DFT results

| compound | symmetry | case | theory | remark | result |
|---|---|---|---|---|---|
| diamond cubic silicon | - | Sc interstitial (Scᵢ), M_tot = 2 μ_B at q = +1, M_tot = 3 μ_B at q = 0 | DD-r2SCAN | the spin is unsure | ΔQ (+1/0) 0.78 amu^½ Å; max. atomic displacement, +1/0 0.05 Å |
| bare Mo(110) | - | reaction Ru(EtCp)2 → C14H17Ru* + H* (by C-H scission; Ru(EtCp)2 = bis(ethylcyclopentadienyl)ruthenium) at a full inhibitor layer of ethanol (bound by EtOH → C2H5O* + ½ H2; 5.9 per nm²), 1.54 nm² cell, gas at 10 Pa | transition-state theory on optB88-vdW//r2SCAN+rVV10 | not checked against measurements; an unconfirmed saddle; assumes that the H is carried off; with estimated vibrations | base-10 logarithm of the per-site net rate in s⁻¹ at 150 °C, assuming no competing reactions -6.7; base-10 logarithm of the per-site net rate in s⁻¹ at 250 °C, assuming no competing reactions -5.7; base-10 logarithm of the per-site net rate in s⁻¹ at 350 °C, assuming no competing reactions -5.0 |
| β-gallium(III) oxide | C2/m | As replacing Ga (As_{Ga}), Wyckoff letter i, multiplicity 4, bonded to 6 O, mean bond length 2.00 Å | DD-RSH-CAM | - | nearest-neighbour As–O distance, charge state +2 1.80 Å; displacement of As from the lattice site in charge state +2 0.04 Å; nearest-neighbour As–O distance, charge state 0 1.82 Å; displacement of As from the lattice site in charge state 0 0.18 Å |
| AlMe2(OiPr) adsorbed on bare NiSi(010), in the setting Pnma, whose b is the shortest axis | - | coverage 0.44 per nm², intact | vdW-DF2 | not checked against measurements; the thin slab distorts; counts from the monomer, though the vapour can be largely dimers; the surface is metastable, as it has a lower form; at best metastable, as a reacted form is lower in r2SCAN+rVV10 | E_slab+ads − E_slab − E_ads,free -1.44 eV |
| SiF₃I on the Si-terminated (021) facet of TiSi₂ in the C49 structure (axis convention a < c < b) | - | - | rev-vdW-DF2 | - | longest F–Si bond in the adsorbed species 1.59 Å; Si–I bond distance in the adsorbate 2.40 Å |
| interstitial molecular O₂ in amorphous indium zinc oxide (In:Zn = 1:1) | - | site: beside a void, form at q = 0: triplet O₂, metal bonds: none on either O | DD-PBE0 | a learned potential made the glass; not checked against measurements, and a related check on crystals missed; one site in one model | effective correlation energy U 0.49 eV |
| α-cristobalite SiO2(101) with 4.9 single silanols per nm² | - | etch step (*O)SiF3 + SF4(g) → *OSF3 + SiF4(g) (SF4 breaking the last Si-O back bond; once the site has reacted with 2 HF), 1.63 nm² cell | HSE06-D3(BJ)//r2SCAN+rVV10 with a ωB97M-V cluster correction | r2SCAN+rVV10 missed its lab check on barriers | E_act (adsorbed reactants → TS) 1.08 eV; ΔE‡ measured from the separated reactants 0.59 eV; activation energy of the reverse reaction starting from the adsorbed products 0.64 eV |
| unimolecular decomposition of GaHI₂(g) to GaI₂(g) and H(g) | - | - | r2SCAN-D4//ωB97X-D3(BJ) | not checked against measurements | bond dissociation energy (BDE) at 0 K 2.93 eV |
| first intermediate in the aqueous cleavage of the Sn-O bond of Sn(OH)3-OGa(OH)2(H2O) (a cluster model of an oxide of In, Ga, Zn or Sn, such as IGZO or ITO) by H2O2 (keeping its O-O bond) | - | 3 further explicit waters, etchant at 1 mol/L, a path on which the metal first binds the new group; at this point: with the bond whole and a new group other than water on the metal | B3LYP-D4/C-PCM | - | Sn–O distance to the leaving group 1.982 Å |
| Rh | Fm-3m | (11 -1 1) surface, unreconstructed, vicinal to (100) | GGA-PBEsol | not checked against measurements | specific surface energy 2.92 J/m² |
| molybdenum disilicide | I4/mmm | F substituting for Si at the (110) stacking fault, one half-crystal displaced by 1/4[11̄1] relative to the other | r²SCAN | - | Bader charge on F at the site closest to the fault plane -0.88 e; nearest-neighbor distance of F on the site nearest the fault plane 1.88 Å; Q_Bader(F), far from the fault -0.78 e; nearest-neighbor distance of F far from the fault 2.151 Å; relaxation volume Ω_rel in the bulk-like region distant from the fault 1.4 Å^3 |
| asymmetric 27.8° grain boundary (2 -8 7)/(-10 4 1) (Σ13) in L12 Al3Sc | - | - | GGA-PBEsol | not checked against measurements | GBE 1.02 J/m² |